When the reaction Ti(N(CH3)2)2Cl2* + H* → Ti(N(CH3)2)2Cl* + HCl* on Al-terminated Al3Ti(110) is calculated with r2SCAN+rVV10//rev-vdW-DF2 (remark: this method puts whole depositions too far uphill), the energy of reaction with all species adsorbed separately is 1.57 eV. When the etch step (*Si)3Si• + FNO(g) → (*Si)3SiF + NO(g) (the dangling bond taking F from FNO) on Si(111) whose top-layer Si atoms each carry one F (1.15 nm² cell) is calculated with RPBE//r2SCAN+rVV10 (remark: not checked against measurements), the reaction energy ΔE = E(separated products) − E(separated reactants) is -2.41 eV, the reaction energy before product desorption, relative to the separated reactants is -2.39 eV and the energy to desorb the gaseous product is -0.01 eV. We ran ωB97M-V//r2SCAN+rVV10 on the reaction BuSH → SBu* + H* (by S-H scission; BuSH = butanethiol) on hydroxylated hexagonal La2O3(0001) (10.0 OH/nm²) (1.20 nm² cell) (remark: not checked against measurements; the slab has a lower form; the surface has many forms, and lower ones may exist) and found that its reaction energy to the adsorbed products, relative to the separated reactants is -1.21 eV. We ran optB88-vdW//rev-vdW-DF2 on scission of surface-bound SiH3CH3 into surface-bound CH3 and SiH3 on the Ni/Si termination of NiSi(111) (remark: not checked against measurements) and found that its energy of reaction with all species adsorbed separately is -1.20 eV. We ran r2SCAN+rVV10//rev-vdW-DF2 on the reaction Al(CH3)3Cl* + ScCl2* → Al(CH3)2Cl* + Sc(CH3)Cl2* on Al/Sc-terminated Al3Sc(111) (remark: this method puts whole depositions too far uphill; an adsorbate has partly split) and found that its energy of reaction with all species adsorbed separately is -0.72 eV. We ran rev-vdW-DF2 on CH3CH2CH2* → CH3CHCH2* + H* on Cu(111) (remark: not checked against measurements) and found that its energy of reaction with all species adsorbed separately is 0.02 eV. We ran RPBE//rev-vdW-DF2 on the elementary step HCO* → CO* + H* on the Al-terminated (110) surface of γ-TiAl (remark: not checked against measurements) and found that its energy of reaction with all species adsorbed separately is -0.27 eV. When the dissociation of SiBr2Cl* into SiBr2* and Cl* on Si-terminated hexagonal MoSi2(10-11) is calculated with RPBE//rev-vdW-DF2 (remark: not checked against measurements; the surface itself rearranges), the energy of reaction with all species adsorbed separately is -0.79 eV. We ran optB88-vdW//rev-vdW-DF2 on the surface reaction cyclo[C(CH2CH3)(SiH)CHCHCHCH]* → cyclo[C(CH2CH3)(Si)CHCHCHCH]* + H* on a CsCl-type RuSi(110) surface terminated by both Ru and Si (remark: not checked against measurements) and found that its energy of reaction with all species adsorbed separately is 0.34 eV. We ran r2SCAN+rVV10//rev-vdW-DF2 on BO* + * → B* + O* on Ir(211), with * a surface site (remark: not checked against measurements) and found that its energy of reaction with all species adsorbed separately is 0.12 eV. We ran rev-vdW-DF2//r2SCAN+rVV10 on the reaction 2 P (top layer) → P2(g) + a dimer vacancy (desorption of a group V dimer) at the two atoms of one dimer (bare P and bare P) on clean Si(001)-(2×1) surface with P as the topmost atomic layer (2.36 nm² cell) (remark: not checked against measurements; for the first to leave a perfect terrace) and found that its reaction energy with products at infinite separation is 5.73 eV. When the reaction Ni(dmap)2* → Ni(CH3N(CH3)CHCH(CH3)O)(dmap)* + H* on Si-terminated NiSi2(111) (dmap: 1-dimethylamino-2-propoxide) is calculated with r2SCAN+rVV10//rev-vdW-DF2 (remark: this method puts whole depositions too far uphill), the energy of reaction with all species adsorbed separately is -1.81 eV. When the reaction O-H* + NiCp2 → O-Ni(C5H5)* + CpH (first ligand exchange) on α-cristobalite SiO2(101) terminated by 4.9 non-geminal single silanol groups per nm² (1.63 nm² cell) is calculated with RPBE//r2SCAN+rVV10 (remark: not checked against measurements; its electronic state is in doubt), the reaction energy ΔE, separated reactants → adsorbed products (before desorption) is 0.86 eV and the desorption energy of the volatile product is -0.17 eV. We ran rev-vdW-DF2//r2SCAN+rVV10 on the reaction O-[C3H9Si]* + HfCl4 → O-HfCl3* + [C3H9Si]Cl at a full inhibitor layer of (dimethylamino)trimethylsilane (bound by SiMe3(NMe2) + H* → SiC3H9* + C2H7N; 3.9 per nm²) on amorphous Ta2O5 with 4.7 OH per nm² (1.27 nm² cell) (remark: not checked against measurements; one patch of a glass that a learned potential made; the slab has a lower form) and found that its reaction energy to the adsorbed products, relative to the separated reactants is 0.96 eV and its net reaction energy with reactants and products at infinite separation is 0.10 eV. When CHCHO* → C2H2* + O* on Ru(10-11) is calculated with rev-vdW-DF2 (remark: not checked against measurements), the energy of reaction with all species adsorbed separately is -1.03 eV. We ran rev-vdW-DF2//r2SCAN+rVV10 on the ligand transfer O* + BF3 → O-BF2* + F*, which hands F to a top Hf atom (originally bonded to 6 O) on bare (-111) surface of monoclinic HfO2 (1.31 nm² cell) (remark: not checked against measurements; the ligand ends on another atom) and found that its minimum ΔE_rxn over the sites sampled (separated reactants → product) is -1.92 eV. When the reaction O-H* + HfCp2Cl2 → O-Hf(C5H5)Cl2* + CpH (HfCp2Cl2 = dichlorobis(cyclopentadienyl)hafnium) on β-Si3N4(0001) slab carrying 6.0 OH and 6.0 NH surface groups per nm² (1.50 nm² cell) is calculated with optB88-vdW//r2SCAN+rVV10 (remark: not checked against measurements; the slab has a lower form), the reaction energy to the adsorbed products, relative to the separated reactants is -0.86 eV, the net reaction energy with reactants and products at infinite separation is -0.69 eV and the ΔE_des (gaseous product) is 0.17 eV. We ran optB88-vdW//rev-vdW-DF2 on BH2N(CH3)2(a) → N(CH3)2(a) + BH2(a) on the molybdenum (321) surface (remark: not checked against measurements) and found that its energy of reaction with all species adsorbed separately is -0.55 eV. We ran rev-vdW-DF2 on the reaction Mo(NH)I4* → Mo(HI)NI3* on Mo/N-terminated β-Mo2N(001) (remark: this method puts whole depositions too far uphill; a pose with a barely broken bond is lower; close to its periodic image, so may depend on the cell's size; a bond is so stretched that an adsorbate may be little more than its pieces) and found that its energy of reaction with all species adsorbed separately is 1.88 eV. We ran r2SCAN+rVV10//rev-vdW-DF2 on *SiHN(C(CH3)(NCH3))(CH3) → *SiN(C(CH3)(NCH3))(CH3) + *H over Co(0001) (remark: not checked against measurements) and found that its energy of reaction with all species adsorbed separately is -0.38 eV. We ran rev-vdW-DF2 on the WF2* + H* -> WF* + HF* step on the Si-terminated tetragonal WSi2(112) slab (remark: this method puts whole depositions too far uphill) and found that its energy of reaction with all species adsorbed separately is 0.78 eV. We ran r2SCAN+rVV10//rev-vdW-DF2 on CH2CH2I* → C2H4* + I* on Ni(111) (remark: not checked against measurements) and found that its energy of reaction with all species adsorbed separately is -2.45 eV. When the elementary step HI(ads) + O(ads) → OH(ads) + I(ads) on Rh(111) is calculated with optB88-vdW//rev-vdW-DF2 (remark: not checked against measurements), the energy of reaction with all species adsorbed separately is -1.67 eV. We ran r2SCAN+rVV10//rev-vdW-DF2 on CH2CO* → CHCO* + H* on W(110) (remark: not checked against measurements) and found that its energy of reaction with all species adsorbed separately is -0.88 eV. We ran r2SCAN+rVV10//rev-vdW-DF2 on the reaction CH3C(O)CC(CH3)O* → CH3CCC(CH3)O* + O* on Al/Ni-terminated NiAl(110) (remark: not checked against measurements) and found that its energy of reaction with all species adsorbed separately is -0.39 eV. We ran rev-vdW-DF2 on the surface dissociation step AlHCl* + * → AlCl* + H* on Al/Rh-terminated RhAl(110) (remark: this method puts whole depositions too far uphill; a bond is so stretched that an adsorbate may be little more than its pieces) and found that its energy of reaction with all species adsorbed separately is -0.15 eV. When the reaction MeSH → SMe* + H* (by S-H scission, with the H going to the surface's N; MeSH = methanethiol) on clean TiN(100) surface (1.16 nm² cell) is calculated with optB88-vdW//r2SCAN+rVV10 (remark: not checked against measurements), the reaction energy to the adsorbed products, relative to the separated reactants is -0.66 eV. When the reaction of adsorbed Rh(CH2CHCH2)2 with adsorbed H to form adsorbed Rh(CH2CHCH2) and CH3CHCH2 on silicon-terminated RhSi(011) (MnP-type structure with b < a < c) is calculated with optB88-vdW//rev-vdW-DF2 (remark: this method puts whole depositions too far uphill), the energy of reaction with all species adsorbed separately is -0.51 eV. When the reaction Ta(N(CH3)2)N* → TaN* + N(CH3)2* on N-terminated ε-TaN(10-11) is calculated with rev-vdW-DF2 (remark: this method puts whole depositions too far uphill), the energy of reaction with all species adsorbed separately is 0.16 eV. We ran rev-vdW-DF2 on the reaction SiBrI3* → SiBrI2* + I* on Si-terminated C54-TiSi2(111) (remark: not checked against measurements) and found that its energy of reaction with all species adsorbed separately is -1.26 eV. When the reaction In(CH3)3(g) → In(CH3)2* + CH3* (dissociative adsorption; In(CH3)2 goes to the As atom and CH3 to the Al atom) at two bonded surface atoms (bare Al and bare As) on clean AlAs (110) (1.36 nm² cell) is calculated with RPBE//r2SCAN+rVV10 (remark: not checked against measurements), the ΔE_rxn from the separated reactants to the product is -0.72 eV. When CHCN(a) → CH(a) + CN(a) at the Al-terminated RuAl(100) surface is calculated with r2SCAN+rVV10//rev-vdW-DF2 (remark: not checked against measurements), the energy of reaction with all species adsorbed separately is 1.12 eV.